Formula  Space group  Case  Method  Remark  Lattice thermal conductivity κ$_L$ at 300 K in the mass-only approximation for defect scattering [W m⁻¹ K⁻¹]  Lattice thermal conductivity at 300 K with defect scattering from force-constant changes only [W m⁻¹ K⁻¹]
zinc-blende AlP  #216  substitutional Sb impurity at the Al site, neutral, defect concentration 1 × 10²⁰ cm⁻³  HSE06 (partly with r2SCAN force constants) + T-matrix and Boltzmann transport  the same calculation in r2SCAN missed its lab check; from a small supercell, whose images affect the defect strongly; rough, as an atom is too loosely held to be harmonic; the force constants are rough  46.2  36.0